the reaction Mo(PhMe)2(g) + chd(g) → Mo(s) + cyclo[CH2CH2CH2CH2CHCH](g) + 7/3 C6H6(g) (chd: 1,3-cyclohexadiene) was studied in r²SCAN+rVV10//rev-vdW-DF2 (remark: this method missed its lab check, putting depositions too far uphill), where its electronic contribution to the reaction energy equals -1.61 eV, its Gibbs free energy change at 200 °C for gaseous reactants and products each at 1 bar equals -2.46 eV, its Gibbs free energy change at 300 °C for gaseous reactants and products each at 1 bar equals -2.63 eV and its Gibbs free energy change at 400 °C for gaseous reactants and products each at 1 bar equals -2.80 eV.
layered hexagonal phase of AlN containing indium at 16.7% and yttrium at 16.7% of the cation sites, constrained to stay flat (stress-free, one quasi-random Al32In8Y8N48 cell) was studied in r²SCAN+rVV10 (remark: the same calculation in HSE06 missed its lab check), where its calculated E_gap (counting any defect levels) equals 2.07 eV.
Within LAK on r²SCAN geometries, an O atom (bonded to 3 In at 2.11 to 2.17 Å) in non-crystalline In–Ga–Zn oxide with [In]:[Ga]:[Zn] = 10:1:1 (defect-free, quenched sample 7) (remark: such values missed their lab check; a learned potential made the glass; the sign means little, as η is near 1) is found to have a NQCC C_Q for ¹⁷O of -1.85 MHz.
Within r²SCAN on r²SCAN+rVV10 geometries, a surface Cu atom (bonded to 9 Cu, and to O of the adsorbate; 0.2 Å above the adsorbate-free surface's top heavy atom) beside the adsorbed product of the step AlMe2(OiPr) → AlMe(OiPr)* + Me* on pristine Cu(111) (coverage 1.14 per nm²) (remark: the product may have lower forms) is found to have an atoms-in-molecules (AIM) charge on Cu in the ground state of 0.18 e and a final-state Bader charge of Cu, including the core-hole charge of 0.68 e.
Within RPBE//rev-vdW-DF2, the reaction Cu(iPr-amd)* → Cu(CH3CH(CH2)NC(CH3)NCH(CH3)CH3)* + H* on Al-terminated θ-CuAl2(001) precovered with 2.7 CH3CH(CH2)CH3 per nm² (1.83 nm² cell, iPr-amd: N,N'-diisopropylacetamidinate) (remark: the surface itself rearranges; counts from the reactant's rearranged layer; the search may have missed a lower arrangement of the layer) is found to have a TS energy vs. gas-phase reactant of 0.06 eV and a difference in gas-referenced transition-state energy between the covered and clean surfaces (covered − clean) of 1.34 eV.
Within HSE06 on r²SCAN geometries, an O atom (bonded to 1 In, 1 Ga and 1 Zn; 3.84 Å from the defect) at an O vacancy (charge 0; the missing O was bonded to 1 Ga and 3 Zn; nearest metals Zn at 1.4 Å, Ga at 1.6 Å, Zn at 2.4 Å, Zn at 2.6 Å and Zn at 3.3 Å) in amorphous In-Ga-Zn oxide (In:Ga:Zn = 1:3:6) (remark: such values missed their lab check; a learned potential made the glass; includes a lasting rearrangement of the glass) is found to have a NQCC C_Q for ¹⁷O of 3.81 MHz.
Within DFT-r2SCAN, an O atom (bonded to 3 Ga; 3.75 Å from the defect) at interstitial H (charge +1; as a hydroxyl; nearest metals Ga at 2.5 Å, In at 2.6 Å, Ga at 2.6 Å, In at 2.6 Å and Ga at 2.7 Å) in amorphous In-Ga oxide (In:Ga = 1:5) (remark: such values missed their lab check; a learned potential made the glass) is found to have a NQCC C_Q for ¹⁷O of 4.37 MHz and a quadrupolar asymmetry of 0.64.
Within DFT-HSE06, Fe on Al's site in rhombohedral LaAlO3 (R-3c) (in its lowest form at each charge) (remark: rough, as the host's stress is far from linear; the spin is unsure; the supercell may bias an open shell's anisotropy; a doubtful electronic state; not checked against measurements) is found to have a change in charged-state formation energy at EF = VBM, q = +1, hydrostatic ΔV/V = -1.5% of -1 meV, a change in charged-state formation energy at EF = VBM, q = +1, hydrostatic ΔV/V = +1.5% of 0 meV, a change in defect formation energy at +2% biaxial strain in the (001) plane for charge state +1, with the Fermi level at the VBM of 62 meV, a strain-induced shift in formation energy for the lowest-energy defect orientation, uniaxial stress along [100], -1% strain, q = +1, EF = E_VBM of 68 meV and a strain-induced shift in formation energy for the lowest-energy defect orientation, uniaxial stress along [100], +1% strain, q = +1, EF = E_VBM of 33 meV.